Within HISS + one-dimensional multiphonon theory with HSE06 coupling, Sn(In)-V(O) in ZnGaInO4 (P2/m) (ordered cation sublattice, sites In(6 O, d̄ = 2.19 Å) and O(3 In + 1 Zn, d̄ = 2.12 Å), M = 1 μB at q = +2 and 0 μB at q = +1) (remark: one charge is never the lowest (negative U); the pair isn't bound at some charges; near or past the s-wave limit, so it only shows fast capture; such values missed their lab check badly, and real capture can be far faster) is found to have a direct multiphonon-emission cross section for conduction-band electron capture at room temperature, q = +2 of 1.3e-12 cm². Within CCSD(T)//ωB97X-D3(BJ), the appearance of H⁺ from gaseous BHI under electron impact (co-products: BI + 2 e⁻) (remark: not checked against measurements) is found to have a thermochemical threshold E_th(0 K) of 16.40 eV. the gas-phase dissociative ionization e⁻ + IrO → Ir⁺ + O + 2 e⁻ was studied in ωB97M-V//ωB97X-D3(BJ) (remark: not checked against measurements; a ground state's spin is unsure), where its thermochemical threshold E_th(0 K) equals 13.40 eV. An O atom (bonded to 4 In at 2.12 to 2.26 Å) in a-In2O3 (undefected host, quenched structure no. 4) was studied in HSE06 on r2SCAN geometries (remark: such values missed their lab check; a learned potential made the glass), where its ¹⁷O NMR quadrupolar coupling parameter C_Q equals 1.51 MHz. Within LDA on r2SCAN+rVV10 geometries, a (10-10)-cut slab of B4 (wurtzite, P63mc) ZnO with 6 cationic layers and vacuum on both sides (2×1 in-plane cell, uptake of 2 H2O per face per 34 Å²) (remark: the same calculation in r2SCAN+rVV10 missed its lab check) is found to have a surface energy (mean of both faces, relative to the crystal and free H2O at 0 K) of -0.48 J/m² and an energy of adsorption on the initially bare film, per H2O (negative when energetically favoured) of -1.697 eV. The reaction AlCH3(g) → AlCH3* (adsorption of a growth species) on bare GaN(10-10) (slab model with a 1.32 nm² lateral cell) was studied in HSE06-D3(BJ)//r2SCAN+rVV10 (remark: not checked against measurements), where its adsorption energy E(surface + adsorbate) − E(surface) − E(free adsorbate) equals -3.37 eV. Within r2SCAN+rVV10//rev-vdW-DF2, the reaction Ru(dmbd)(CO)3* → Ru(CH3C(CH)C(CH2)CH3)(CO)3* + H* on Ru(0001) precovered with 0.6 dmbd per nm² (1.59 nm² cell, dmbd: 2,3-dimethylbutadiene) (remark: the same calculation in rev-vdW-DF2 missed its lab check on clean surfaces' barriers; DFT didn't follow the whole path) is found to have an apparent activation energy relative to the gas-phase reactant of -4.44 eV and a transition-state energy relative to that on the clean surface, both referenced to the gas phase of -0.22 eV. Within transition-state theory on ωB97M-V//PBE0-D3(BJ), the gas-phase reaction Nb(NtBu)(OiPr)3 → Nb(NtBu)H(OiPr)2 + Me2CO (remark: not checked against measurements; the saddle lies below the separated products) is found to have a log10 k∞ (s⁻¹) at 200 °C of -6.0, a log10 k∞ (s⁻¹) at 300 °C of -2.5 and a log10 k∞ (s⁻¹) at 400 °C of 0.0. Within rev-vdW-DF2, the reaction NiCp2* → Ni(Cp)* + (Cp)* on Ni-terminated δ-Ni2Si(100) (axes b < a < c) (remark: DFT didn't follow the whole path; the saddle is mainly another motion than the bond's breaking) is found to have a d(Ni–C) at the transition state for the bond being cleaved of 2.04 Å, an absolute value of the transition-state imaginary frequency, frozen slab of 92 cm-1, a net charge on the adsorbate at the saddle point (Bader partitioning) of -0.25 e and a ZPE(TS) − ZPE(reactant state) of -0.14 eV. Within r²SCAN, a Zn atom (bonded to 5 O; to 4 O without the defect; 3.07 Å from the defect) at an O vacancy holding one H (charge -1; as H on metal; the missing O was bonded to 3 In and 1 Ga; nearest metals In at 1.6 Å, In at 1.7 Å, In at 2.5 Å, In at 3.3 Å and In at 3.4 Å) in amorphous InGaZnO_x (In/Ga/Zn molar ratio 4/1/1) (remark: not checked against measurements; a learned potential made the glass; it may ionize in a larger cell; metals trap two of the electrons, and in HSE06 such forms are almost never as stable as charge +1; without the cell's charged background, about 0.2 eV higher per unit of positive charge; with the core hole its sign may differ) is found to have an initial-state ΔBE(Zn 1s) vs. the Zn mean in the defect-free film of -0.47 eV and a change in the atom's initial-state Zn 1s binding energy on introducing the defect of -0.37 eV. Within HSE06, the F_O defect in a-In-Ga-Zn-O with a cation ratio of In:Ga:Zn = 3:2:1 (mean of the values at the individual sites) (remark: a learned potential made the glass; not checked against measurements) is found to have a ΔE for filling V_O with ½F2 (q = 0 → +1, E_F = E_CBM, negative if favorable) of -4.54 eV and a ΔE for filling V_O with ½F2 (q = +2 → +1, E_F = E_CBM, negative if favorable) of -4.39 eV. the gas-phase reaction Pd(dmap)2 + H2O → Pd(OH)(dmap) + Hdmap (dmap: 1-dimethylamino-2-propoxo) was studied in ωB97M(2)//PBE0-D3(BJ) (remark: not checked against measurements), where its reaction enthalpy at 298 K equals 186.7 kJ/mol. H solute at the Rh(111)∥bcc-Ta(110) CSL interface (areal solute density 1/0.75 nm⁻², commensurate 6:5 surface cells, θ = 19.5°, ε(Ta) = -0.4%, -2.4%) was studied in GGA-PBEsol (remark: not checked against measurements; an idealized interface, with no sites tried inside the Ta), where its ΔE_seg for the lowest-energy segregation site, bulk Rh interstitial reference (negative = attractive) equals -0.12 eV. gas-phase elimination of an atomic hydrogen anion from GaHCl2⁻ to leave GaCl2 was studied in ωB97M-V//ωB97X-D3(BJ) (remark: not checked against measurements), where its ΔE of dissociation at 0 K equals 3.78 eV. Within r2SCAN+rVV10, the band of the C-C stretch of CH bonded to two C (mixed with the bend of CH bonded to two C; the highest in wavenumber of 4 such; 2 modes per cell) at the reacting site after the step O-H* + SiPh(OMe)3 → O-SiPh(OMe)2* + MeOH on a-SiO2 terminated by OH at an areal density of 4.1 nm⁻² (computational cell 1.5 nm² in area) (remark: such values missed their lab check in r2SCAN+rVV10; one small patch, and a learned potential made the glass; the product may have lower forms) is found to have an intensity-weighted mean harmonic frequency of 1622 cm-1 and an ω_harm (D in place of H) of 1583 cm-1. Within harmonic transition-state theory on RPBE//rev-vdW-DF2, the splitting of adsorbed cyclo[CH(SiCl3)CHCHCHCH] into surface-bound Cp and SiCl3 fragments on the PtSi(011) slab terminated by silicon (cell edges b < a < c) (remark: only an estimate, as no saddle converged) is found to have a base-10 logarithm of the forward reaction rate constant in s⁻¹ at 200 °C of -11.9, a base-10 logarithm of the forward reaction rate constant in s⁻¹ at 300 °C of -7.6, a base-10 logarithm of the forward reaction rate constant in s⁻¹ at 400 °C of -4.5, a common logarithm of the rate constant of the back reaction in s⁻¹ per site, at 300 °C and unit coverages of -7.9 and a common logarithm of the reaction probability per molecule striking the surface from the gas at 300 °C of -19.1.